First-principles data

HSE06 run on Cd4HgS4Se (space group Cm, #8), (010) face, 8.3 Å thick film finished: E_vac − E_CBM = 4.1 eV
LDA run on barium sulphate (space group Pnma, #62), (100) face, 8.8 Å thick film finished: E_vac − E_CBM = 1.4 eV
HSE12s run on Ca2RhF8 (space group C2/m, #12), (001) face, 4.2 Å thick film (remark: doubtful: this k-mesh is coarse for a metal) finished: E_vac − E_CBM = 7.2 eV
HSE06 run on BaTaRhO6 (space group P312), (11-20) surface, 10.5 Å film finished: E_vac − E_CBM = 5.2 eV
PBEsol run on ZrBrCl, sheet finished: E_vac − E_CBM = 3.9 eV
LAK run on YO2 (space group C2/m, #12), (010) face, 5.6 Å thick film finished: E_vac − E_CBM = 1.4 eV
r2SCAN run on GaSe2, substitutional sulfur impurity at the selenium site (2-fold site) in a sheet, site fraction 1/48 finished: E_vac − E_CBM = 3.9 eV
PBEsol run on In2GaAlTe4 (space group C2), (100) surface, 17.6 Å film finished: E_vac − E_CBM = 4.5 eV
r2SCAN run on Cd2SnGeAs4 (space group I-42m, #121), (100) face, 11.8 Å thick film finished: E_vac − E_CBM = 4.7 eV
r2SCAN run on SrCrF6 (space group R-3m, #166), (11-20) face, 10.7 Å thick film finished: E_vac − E_CBM = 7.9 eV
HSE06 run on CsTl2NbTe4 (space group I-42m), (001) surface, 18.0 Å film finished: E_vac − E_CBM = 3.4 eV
PBEsol run on CaAs2 (space group Pnma, #62), (010) face, 3.8 Å thick film finished: E_vac − E_CBM = 3.8 eV
LDA run on YInI6 (space group C2, #5), nanosheet, 2L finished: E_vac − E_CBM = 5.0 eV
HISS run on Sr2Sn3O8 (space group C2/m), (110) surface, 16.7 Å film finished: E_vac − E_CBM = 2.6 eV
HISS run on CaMg5As4 (space group P-3m1, #164), (11-20) face, 6.4 Å thick film finished: E_vac − E_CBM = 3.6 eV
rVV10 run on hafnium(IV) sulfide (space group R-3m, #166), nanosheet, 3L finished: E_vac − E_CBM = 5.4 eV